First-principles data

r2SCAN+rVV10 predicts that the reaction HfCp(NMe2)3 → Hf(C5H5)(NMe2)2* + NMe2* (opening one of the surface's Si-O bonds; HfCp(NMe2)3 = (cyclopentadienyl)tris(dimethylamido)hafnium) on dehydrated surface of amorphous SiO2 bearing strained, exposed Si centers and 1.4 free OH groups per square nanometer (1.45 nm² cell) (remark: this method missed its lab check on barriers; a lower path may exist; an unconfirmed saddle; one patch of a glass that a learned potential made; the slab has a lower form) has an apparent activation energy relative to the separated reactants of -2.31 eV.
a collision-limit estimate on ωB97M(2)//PBE0-D3(BJ) predicts that the gas-phase reaction Cr(CO)5(thf) → Cr(CO)5 + THF (thf: tetrahydrofuran) (remark: not checked against measurements) has a log10(k∞,max/s⁻¹) at 200 °C of 5.8, a log10(k∞,max/s⁻¹) at 300 °C of 8.1 and a log10(k∞,max/s⁻¹) at 400 °C of 9.7.
ωB97M(2)//PBE0-D3(BJ) gives the gas-phase reaction As(iBu)Cl2 → AsCl2 + iBu a bond dissociation enthalpy (BDE) at 298 K of 267.1 kJ mol⁻¹.
RPBE predicts that diffusion of the Ti self-interstitial along the coincidence interface of C54 TiSi2(001) with bcc Ta(110) (matched at 6:15 surface cells, rotated by 10.7°, Ta strained by 1.6% and 0.2%, with a the shortest axis and c the longest) (remark: the same calculation in r2SCAN missed its lab check; an idealized interface) has a defect formation energy at the boundary minus that of the same defect in bulk TiSi2 of -3.03 eV.
RPBE gives a single Mo adatom on Mo(110) with Ti in a quarter of its top layer (remark: the same calculation in r2SCAN+rVV10 missed its lab check on metal adatoms; the added element's arrangement is assumed) an adsorption energy referenced to the isolated gas-phase atom (negative if bound) of -4.684 eV.
r2SCAN + Landauer transport gives Al in the Σ = 5 (310) symmetric tilt boundary of fcc Rh, tilt axis [001] (substituting for Rh, 4.38 solute atoms per nm²) (remark: this method missed its lab check on pure metals' clean boundaries; may not be converged) an added area-specific resistance vs. the undoped boundary of 0.204 fΩ m², an AR of 0.728 fΩ m², a mean electron reflection probability of 63.3 % and a Landauer conductance per unit area of 0.8692 ×10¹⁵ S/m².
PBEsol gives a vacant aluminum site in ScAl [Pm-3m, cubic] (remark: the same calculation in r2SCAN missed its lab check on diffusion in compounds) an effective defect formation energy in the stoichiometric compound at 300 °C of 1.09 eV.
LDA on r2SCAN+rVV10 geometries gives a shorted capacitor of monoclinic (P21/c) HfO2 (001) between Ti-ended TiN(111) electrodes (8 cation planes thick, clamped to the polar phase's lattice, twofold axis a along the polar phase's long axis, rock-salt TiN strained to fit the film, abrupt single-domain model) (remark: not checked against measurements) a strength of the electric field in the film perpendicular to its plane of 0.1 MV/cm.
r2SCAN+rVV10 predicts that the removal of one surface atom as H2O(g) on initially bare bixbyite In2O3(111), after adsorbing 3.4 HCl per nm² (1.78 nm² cell) (remark: not checked against measurements; an upper bound) has an E_rem, lowest value among the sites found, any ligands sourced from the surface of 0.97 eV.
harmonic transition-state theory on r2SCAN+rVV10//rev-vdW-DF2 predicts that Al(N(CH3)2)F2(ad) dissociation to Al(N(CH3)2)F(ad) + F(ad) over RuAl(100) (Al termination) (remark: the same calculation in rev-vdW-DF2 missed its lab check on barriers) has a log10(k1/s⁻¹), forward step, T = 200 °C of -1.4, a log10(k1/s⁻¹), forward step, T = 300 °C of 1.0, a log10(k1/s⁻¹), forward step, T = 400 °C of 2.8, a log₁₀(k_−1/s⁻¹), reverse step, per site with θ = 1 for each reacting adsorbate, T = 300 °C of 9.3 and a log10 of the reactive sticking probability at 300 °C of 0.0.
transition-state theory on rev-vdW-DF2//r2SCAN+rVV10 gives H2 adsorbed on Cu2O(100) with 5.6 bridging OH per nm² (a model of copper's native oxide), carrying the product of Ru(EtCp)2 → C14H17Ru* + H* (by C-H scission, and then H2O leaves to the gas, taking the surface's OH with it) (1.43 nm² cell) (remark: not checked against measurements; the precursor's own reaction is doubtful; the reference surface relaxed to a lower form) a lg(k_des/s⁻¹), molecular desorption, T = 350 °C of 13.1 and a lg(k_des/s⁻¹), molecular desorption, T = 450 °C of 13.0.
HSE06 gives Ga on Hf's site in HfZrO4 [Pc] (net spin 2 μB at charge +1 and 1 μB at charge 0, in a metastable form at charge 0) (remark: the same atoms are lower as another defect) a mass-weighted structural difference ΔQ = (Σ mi ΔR_i²)^½ between charge states +1 and 0 of 3.36 amu^½ Å and a largest atomic displacement between the +1 and 0 charge states of 0.24 Å.